Calculated properties

compound	symmetry	system	functional	result
V2Ta4C3N3	P3m1	on the lattice of V2W4C3N3	PBEsol+DMFT	computed E_g 0.00 eV
MnCo2Zn3	Cmmm	+0.5% biaxial strain in the (001) plane	DFT (PBEsol)	average volume per atom 12.0 Å³ per atom
monoclinic SnV2HfS8	#10	spins ferromagnetic	rVV10	magnetic moment 0.15 μB/atom
rhombohedral AlGa3NSb3	#160	-	r2SCAN meta-GGA	average volume per atom 24.5 Å³ per atom
YRu2Cd3	P6/mmm	-	HSE06 hybrid DFT	electronic density of states near the Fermi level (within about 0.2 eV) 0.784 states/eV per atom; elastic constant C11 103.6 GPa; elastic constant C12 135.7 GPa; elastic constant C13 81.39 GPa; elastic constant C33 217.8 GPa; elastic constant C44 46.51 GPa
trigonal Fe2MgSr3O9	#164	-1.5% biaxial strain in the (0001) plane	MACE-MPA-0 (machine-learned potential)	average volume per atom 11.9 Å³ per atom
monoclinic PbZrBaO5	#15	-	r²SCAN+rVV10	hole conductivity effective mass (directional harmonic mean) 0.738 m0; median photon energy of the optical transitions 6.766 eV
rhombohedral Al3CuCo3	#160	-	r2SCAN meta-GGA	magnetic moment 0.61 μB/atom
trigonal Ba3As2S8	#164	+1.5% biaxial strain in the (0001) plane, other dimensions held	DFT-LDA	effective mass of electrons 0.41 m0
triclinic HgCu2SiSeTe3	#1	-	HSE06 hybrid DFT	computed E_g 1.09 eV
trigonal VLiNaF6	#149	-	r2SCAN meta-GGA	magnetic moment 0.11 μB/atom
tetragonal Ni4Sc8InLi3	#139	-	PET-OMat-S (machine-learned potential)	bulk elastic modulus 38 GPa